First-principles data

crystal	symmetry	system	method	remark	result
HfZr12Al3	P4/mmm	-	HSEsol	-	density of electronic states g(E) within roughly 0.4 eV on either side of the Fermi level 0.793 states/eV per atom
hexagonal close-packed Ti	-	Co_Ti, 1 in 36	r2SCAN+rVV10	-	substitution energy E_sub 0.77 eV
monoclinic HfS2Cl2	C2/m	-	r2SCAN+D3(BJ)	-	theoretical band gap E_g 1.89 eV
trigonal CoTeS	P3m1	-	r2SCAN+rVV10	-	enthalpy of formation -0.28 eV/atom
tetragonal RuPt4	I4/m	neutral V_Pt, 30-atom cell	DFT-r2SCAN	-	density of electronic states g(E) within roughly 0.4 eV on either side of the Fermi level 1.244 states/eV per atom
monoclinic Cd6S5Se	P2/m	Br_S (site 3 of 3), 1 in 10	AM05	doubtful: it includes the strain energy of another functional's geometry	substitution energy E_sub -0.44 eV
cubic Fr2TlRhF6	Fm-3m	-	DFT-r2SCAN	-	enthalpy of formation -2.39 eV/atom
orthorhombic Ca2VN3	Cmc21	neutral v_N (5-fold site), 36-atom cell	PBEsol+DMFT	-	highest long-lived on-site d-electron moment in the paramagnetic (PM) phase 0.707 Bohr magnetons; maximum short-time (τ = 0) d-shell moment 1.711 Bohr magnetons
orthorhombic ZrCoSi3	Cmmm	(100) face, 7.6 Å film	DFT-r2SCAN	-	density of electronic states g(E) within roughly 0.2 eV on either side of the Fermi level 0.617 states/eV per atom
tetragonal Y3Au2Zn	P4/mmm	(110) face, 5.0 Å film	DFT-HSE06	-	density of electronic states g(E) within roughly 0.2 eV on either side of the Fermi level 0.821 states/eV per atom
tetragonal CdO	I4/mcm	(110) face, 10.8 Å film	OFR2	-	electron affinity χ 4.67 eV
tetragonal Sr2SnO4	P42/ncm	Rh_Sr, 1 in 8	DFT-r2SCAN	doubtful: differences from other cells or methods may come from unequal k-meshes, smearings or other settings	max. atomic spin moment m_s 0.666 Bohr magnetons
tetragonal Rh3In	I4/mmm	-	HISS	-	theoretical band gap E_g 0.00 eV
triclinic Sn2GeSi11	P1	Ga_Sn (next to 2 Si and 2 Sn), 1 in 4	GAM	doubtful: it includes the strain energy of another functional's geometry	substitution energy E_sub -0.89 eV
Zr4AsN2S	P-6m2	(11-20) surface, 6.8 Å film	DFT-PBEsol	-	specific surface energy 1.91 J m-2
rhombohedral Na2Sc2Ti3SnO12	R3	-	DFT-PBEsol	-	enthalpy of formation -2.86 eV/atom